Simulation summary

LAK predicts that MgCuO₂ (P4mm) has a density of states N(E) averaged over approximately E_F ± 0.2 eV of 0.174 states/eV per atom and an average Fermi velocity of 6.517 10⁵ m/s.
r2SCAN+D3(BJ) predicts that ordered GaTe₀.₂₅Se₀.₇₅ (P3̄m1) (P3̄m1 site ordering, fraction of unlike pairs = 17%) has a calculated bandgap of 0.95 eV.
MACE-MPA-0 (machine-learned potential) predicts that Rh6PtNi (P-6m2) (remark: without LO-TO splitting) has a highest optical phonon frequency at Γ of 215 1/cm.
HSE06@PBE predicts that NaNbS2 (P63/mmc) (on the lattice of NaNbSe2) has a calculated bandgap of 0.65 eV.